Crystal & System & Functional & Remark & Minimum segregation energy over all sites, relative to a substitutional site in bulk RuAl (negative if bound) [eV] \\
\hline
Mn_Al at the Σ5 (310)[001] STGB of CsCl-type RuAl & one impurity atom per 0.84 nm² & DFT (PBEsol) & not checked against measurements & 0.06 \\